{"formula": "O on N's site with added H near the interface of Al2O3 on Al0.25Ga0.75N(0001)", "case": "Ga-face Al0.25Ga0.75N(0001)/Al2O3, interface no. 1, 3.6 Å on the Al0.25Ga0.75N side", "xc": "DFT (r2SCAN)", "remark": "one site in one model; a metastable level in HSE06; the passivant doesn't stay bonded at the defect; the same calculation in HSE06 missed its lab check", "Fermi level position above the Al0.25Ga0.75N VBM where the stable charge state changes between +2 and +1 [eV]": 2.74, "Fermi level position above the Al0.25Ga0.75N VBM where the stable charge state changes between +1 and 0 [eV]": 0.61}
{"formula": "an N dangling bond (backed by two Si and one Al) with Se in place of the N near the interface of Si3N4 on the polar faces of Al0.25Ga0.75N", "case": "1.1 Å into the amorphous Si3N4 from interface 1, the metal face, (0001), of Al0.25Ga0.75N against Si3N4", "xc": "hybrid DFT (HSE06)", "remark": "one site in one model; a metastable level; the glass itself may hold the carrier; involves a charge at which the stack's own anions bond to each other; the defect moves or rebonds away from this site; the carrier is trapped on other atoms nearby; this method missed its lab check", "Fermi level position above the Al0.25Ga0.75N VBM where the stable charge state changes between +2 and +1 [eV]": 0.77}